Within DFT (PBEsol), L12 TiPt3 in Pm-3m (-2% uniaxial strain parallel to [111]) is found to have a density of states N(E) averaged over approximately E_F ± 0.2 eV of 0.432 states/eV per atom, a mean magnitude of the group velocity on the Fermi surface of 2.555 10⁵ m/s, a strain energy E_s of 7.528 meV/atom and an axial stress under uniaxial loading (tensile positive) of -8.192 GPa.
ordered In0.4Ga0.6P0.8As0.2 in Imm2 was studied in DFT (PBEsol), where its electron effective mass m* equals 0.07 m_0.
Mn2FeGa in F-43m ((001)-plane biaxial strain: -2%) was studied in HSE12, where its computed band gap equals 0.00 eV.
Within GFN1-xTB (tight binding), ordered Sn0.5Si0.125Ge0.375 in Cm (+0.5% uniaxial strain parallel to [001]) is found to have a cell volume per atom of 28.1 A^3/atom.
ordered Zn2Ta0.5Nb0.5N3 in Cm was studied in hybrid DFT (HSE06) (remark: doubtful), where its orientationally averaged effective hole mass (harmonic average) equals 1.512 m_0.
Within rVV10, HfPt2Se5Te in Cm is found to have a heat of formation of -0.55 eV per atom.
Rb4PbP2 in R-3m was studied in DFT-LDA, where its cell volume per atom equals 39.3 A^3/atom.
Within hybrid DFT (HSE06), SrCdZnSi2 in I-4m2 is found to have a computed band gap of 0.00 eV.
Ta2NbCN2 in Ama2 was studied in DFT (PBEsol), where its Debye temperature derived from elastic moduli equals 557.5 K.
ordered Ga2P0.5Sb0.5Bi in R3m was studied in DFT (r2SCAN), where its heat of formation equals -0.11 eV per atom.
RbCdSbCl6 in P312 was studied in optB88-vdW (remark: doubtful: it includes the strain energy of another functional's geometry), where its heat of formation equals -1.40 eV per atom.
Within DFT (r2SCAN), SrSiO3 in Pm-3m is found to have a lowest optical phonon frequency at Γ (imaginary shown as negative) of 254.8 cm⁻¹.
Mg2Ru3In in Cmmm was studied in DFT (PBEsol), where its computed band gap equals 0.00 eV.
Sc2CuAgSn2S6 in Cm (+1% uniaxial strain parallel to [100]) was studied in DFT (r2SCAN), where its distance from Cu to its farthest first-shell neighbor equals 2.377 angstrom and its average transverse strain equals -0.167 %.
Within DFT (r2SCAN), Nb6RhNi in Pm-3 is found to have a density of states N(E) averaged over approximately E_F ± 0.2 eV of 0.760 states/eV per atom.
NaIn2Br3 in Immm was studied in PET-MAD-S 1.6 (machine-learned potential) (remark: without LO-TO splitting), where its highest optical phonon frequency at Γ equals 154 cm⁻¹.
VFe3Se4 in P-43m was studied in hybrid DFT (HSE06) (remark: doubtful), where its maximum atom-resolved spin moment equals 3.292 Bohr magnetons.
RbBaSb in P63/mmc was studied in hybrid DFT (HSE06), where its heat of formation equals -0.90 eV per atom.
Within DFT (PBEsol), ordered CaSi0.5Ge0.5O3 in Pmc21 is found to have a mass density of 3.581 g/cm3, an avg. NN distance r_NN of 1.833 angstrom, a unit-cell parameter a of 3.697 angstrom, a unit-cell edge length b of 5.425 angstrom, a lattice parameter c of 12.80 angstrom and a mean first-shell distance at the Ca site of 2.539 angstrom.
Within MEAM (force field), Fe8CoNi3 in C2/m is found to have a cell volume per atom of 11.6 A^3/atom.
Within AM05, V2Co3 in I4/mmm is found to have a magnetization M of 0.37 Bohr magnetons per atom.
SrRu2O6 in P-31m was studied in PET-OMAD-S (machine-learned potential), where its lowest optical phonon frequency at Γ (imaginary shown as negative) equals 126.0 cm⁻¹.
Ti6AuPd in Pm-3 was studied in hybrid DFT (HSE06), where its computed band gap equals 0.00 eV.
BaCa8As2P4 in P1 was studied in optB88-vdW (remark: doubtful: it includes the strain energy of another functional's geometry), where its ΔE_mix vs. R-3 BaCa8As6 and R-3 BaCa8P6 equals 1.736 meV/atom.
Within WC, RbAuF4 in Immm is found to have a computed band gap of 1.91 eV.
Within WC, CaMoSe4 in I41/a (remark: doubtful: it includes the strain energy of another functional's geometry) is found to have a heat of formation of -0.65 eV per atom.
CaZnSbH in R-3m was studied in DFT-LDA, where its electron effective mass m* equals 0.54 m_0.
Within PBEsol+D3(BJ), MgAs2 in I4122 (remark: doubtful: it includes the strain energy of another functional's geometry) is found to have a heat of formation of -0.24 eV per atom.
PtCd3 in P4/mmm was studied in TPSS, where its density of states N(E) averaged over approximately E_F ± 0.2 eV equals 0.326 states/eV per atom.
Within hybrid DFT (HSE06), ordered LiTlS0.5Te1.5 in C2 ((001)-plane biaxial strain: +0.5%) is found to have a computed band gap of 1.34 eV.
Within DFT (r2SCAN), rock salt CaO in Fm-3m (+1.8% shear, axes [110] and [001]) is found to have a strain energy E_s of 1.106 meV/atom and a shear stress σ_s of 1.429 GPa.
SrMgZn in P4/nmm was studied in hybrid DFT (HSE06), where its density of states N(E) averaged over approximately E_F ± 0.2 eV equals 0.507 states/eV per atom.